TS of the gas-phase ligand exchange PtF₆ + SiH₃N(CH₃)₂ → Pt(N(CH₃)₂)F₅ + SiH₃F, triplet path, step 2 of 2 by ωB97X-D3(BJ) => spin density summed over the first reactant's atoms 0.41